Al2CrS4 (Imma) by r²SCAN => EFG Vzz (Cr) -4.57 ×10²¹ V/m², (Vxx − Vyy)/Vzz at the Cr site 0.26, absolute value of the nuclear quadrupole coupling constant of chromium 16.6 MHz, highest NQR transition frequency for Cr 8.38 MHz
orthorhombic Zr5Si (Cmmm, No. 65) by r²SCAN => EFG Vzz (Si) -0.32 ×10²¹ V/m², (Vxx − Vyy)/Vzz at the Si site 0.45
Sn2P2S6 (P21/c) by r²SCAN => EFG Vzz (Sn) -10.1 ×10²¹ V/m², (Vxx − Vyy)/Vzz at the Sn site 0.55, EFG Vzz (P) 0.74 ×10²¹ V/m², (Vxx − Vyy)/Vzz at the P site 0.87
rhombohedral Ba3P2S8 (R-3m, No. 166) by r2SCAN+rVV10 => EFG Vzz (P) -0.43 ×10²¹ V/m², (Vxx − Vyy)/Vzz at the P site 0.00